First-principles data

GeSe2 in Fdd2, free holes by HSE06+SOC => highest power factor over relaxation time (300 K) 7.7 ×10¹⁰ W/(m K² s), highest power factor over relaxation time (600 K) 9.8 ×10¹⁰ W/(m K² s), highest power factor over relaxation time (900 K) 12 ×10¹⁰ W/(m K² s)
Rb2SiAs2 in Ibam, at 600 K by r2SCAN+rVV10 => median free path (heat carriers) 8.3 nm, median speed (heat carriers) 2.1 km/s, median lifetime (heat carriers) 3.7 ps
magnesium scandium molybdenum oxide (MgScMoO4) in Imma by r2SCAN+U => mean on site force constant (Mg) 172 N/m, mean on site force constant (Sc) 261 N/m, mean on site force constant (Mo) 364 N/m, mean on site force constant (O) 201 N/m
Ce(CO3)F in P-62c by r2SCAN+U and HSE06 => elastic constant (C11) 174 GPa, elastic constant (C12) 85.8 GPa, elastic constant (C13) 56.2 GPa, elastic constant (C33) 266 GPa, elastic constant (C44) 35.7 GPa
lead sulfide (PbS2) in I4/mcm, free holes by r2SCAN+SOC (remark: The undoped crystal's own electrons and holes change the coefficient by 10 μV/K or more up to 10¹⁸ per cm³ at 300 K, up to 10¹⁹ at 600 K and up to 10¹⁹ at 900 K, and the second set's often at heavier doping and lower temperature too. Those values, of which some even have their sign reversed, hang on the gap, and on giving electrons and holes the same relaxation time. r2SCAN usually makes a gap too narrow. HSE06 gives these bands a gap of 0.25 eV) => highest power factor over relaxation time (300 K) 7.1 ×10¹⁰ W/(m K² s), highest power factor over relaxation time (600 K) 26 ×10¹⁰ W/(m K² s), highest power factor over relaxation time (900 K) 56 ×10¹⁰ W/(m K² s)
lanthanum gallium selenide (LaGaSe2) in Cm by r2SCAN+rVV10 => rms displacement along one axis at 298 K (La) 0.082 Å, rms displacement along one axis at 298 K (Ga) 0.113 Å, rms displacement along one axis at 298 K (Se) 0.089 Å
tantalum iron phosphide (TaFeP) in Pnma, free holes by r2SCAN+SOC (remark: The undoped crystal's own electrons and holes change the coefficient by 10 μV/K or more up to 10²¹ per cm³ at 300 K, up to 10²¹ at 600 K and up to 10²¹ at 900 K, and the second set's often at heavier doping and lower temperature too. Those values, of which some even have their sign reversed, hang on the overlap, and on giving electrons and holes the same relaxation time. r2SCAN can close a real gap. HSE06 gives these bands no gap) => Seebeck coefficient at 300 K (doping 1e+18 per cm³) -5 μV/K, Seebeck coefficient at 300 K (doping 1e+19 per cm³) -5 μV/K, Seebeck coefficient at 300 K (doping 1e+20 per cm³) -5 μV/K, Seebeck coefficient at 300 K (doping 1e+21 per cm³) -5 μV/K
CaGeSe2 in Pm, free holes by r2SCAN+SOC (remark: The undoped crystal's own electrons and holes change the coefficient by 10 μV/K or more up to 10¹⁸ per cm³ at 900 K, and the second set's often at heavier doping and lower temperature too. Those values hang on the gap, and on giving electrons and holes the same relaxation time. r2SCAN usually makes a gap too narrow. HSE06 gives these bands a gap of 1.05 eV) => Seebeck coefficient at 900 K (doping 1e+18 per cm³) 556 μV/K, Seebeck coefficient at 900 K (doping 1e+19 per cm³) 421 μV/K, Seebeck coefficient at 900 K (doping 1e+20 per cm³) 241 μV/K, Seebeck coefficient at 900 K (doping 1e+21 per cm³) 103 μV/K